compound, symmetry, system, method, ⟨dNN⟩ [Å], film thickness t from the outermost nuclear positions [Å], shortest interatomic distance [Å]
zinc-blende BP, F-43m, "(110) surface, 8.0 Å film", PBE, 1.928, 6.718, 1.898
(111) L12 Fe3Ni surface, "Pm-3m, cubic", 6.0 Å film, PBEsol, 2.451, 4.181, 2.442